DFT results

strontium chromium nitride (Sr<sub>5</sub>Cr<sub>2</sub>N<sub>6</sub>) [C2/c]
functional: DFT (r2SCAN)
Cr-site V<sub>zz</sub>: -3.22 ×10²¹ V/m²
(V<sub>xx</sub> − V<sub>yy</sub>)/V<sub>zz</sub> at the Cr site: 0.99
magnitude of C<sub>Q</sub>(Cr): 11.7 MHz
highest Cr NQR frequency: 6.72 MHz

NpK<sub>2</sub>I<sub>4</sub>Cl<sub>2</sub> [C2/m]
functional: r2SCAN+U
K 3p PDOS per atom integrated over occupied states: 6.0
occupied K 3p band centre relative to the VBM: -13.12 eV
Np 6d PDOS per atom integrated over occupied states: 2.3
Np 5f PDOS per atom integrated over occupied states: 3.9
occupied Np 5f band centre relative to the VBM: -1.35 eV
I 5p PDOS per atom integrated over occupied states: 5.4

Ac2(CN2)S2 [C2/m]
functional: r2SCAN with spin–orbit coupling
magnitude of the valence-band spin splitting: 0.00 meV
valence-band spin-splitting coefficient α: 0.00 eV Å
conduction-electron spin splitting: 0.00 meV
SOC-induced spin-splitting parameter α (conduction band): 0.00 eV Å

Ta-Ga compound Ta<sub>11</sub>Ga<sub>4</sub> [P2/m]
functional: DFT (r2SCAN)
ρλ along the worst axis: 35.5 ×10⁻¹⁶ Ω m²

lithium yttrium protactinium sulfide (LiYPaS<sub>4</sub>) [Imma]
functional: hybrid DFT (HSE06)
computed band gap E<sub>g</sub>: 1.59 eV

Ti-Ni-Al compound TiNiAl<sub>5</sub> [P4/mmm]
functional: DFT (r2SCAN)
B<sub>0</sub>: 120 GPa

Cs3PrEr2Te6 [C2/m]
functional: r2SCAN+rVV10
minimum Er–Te interatomic distance: 3.08 Å
minimum Pr–Te interatomic distance: 3.19 Å
minimum Cs–Te interatomic distance: 3.72 Å

Sr3FeRhO6 [R-3c]
functional: r2SCAN+U shifted to the HSE06 gap
static refractive index n(0): 2.14
electronic contribution to the dielectric constant: 4.58
n(589 nm): 2.24
optical birefringence (λ → ∞): 0.249
birefringence Δn at 589 nm: 0.361
direct absorption onset at α = 1 μm⁻¹: 2.81 eV